Simulation summary

Calculations on Zn2Cu2MgSr [P-3m1] with HSE12s yield a theoretical bandgap energy of 0.00 eV.